Within binary-encounter-Bethe (BEB) theory on G0W0 levels//ωB97X-D3(BJ), gaseous GeCl3(NiPr2) (name: trichloro(diisopropylamino)germane) (remark: not checked against measurements) is found to have an electron energy at the ionization cross section maximum of 72 eV.